Mg3ZnTe4 [P-43m], -2% biaxial strain in the (111) plane by DFT (PBE) -> length of lattice vector a 6.376 angstrom, crystal density 4.159 g/cm^3, average nearest-neighbor distance 2.719 angstrom, shortest Mg–X distance (X in the first shell) 2.782 angstrom, largest Mg–ligand distance in the first coordination shell 2.805 angstrom, strain component in the direction normal to (111) 1.517 %